DFT results

Q: What does r2SCAN meta-GGA give for ZrTiO4 (P21)?
A: The volume is 10.4 Å³/atom.

Task: estimate the DFT (PBEsol) result for BiIn2FeO6 (R3) (remark: not the ground state; doubtful).
Answer: hole mass (harmonic mean over directions) 2.165 m_e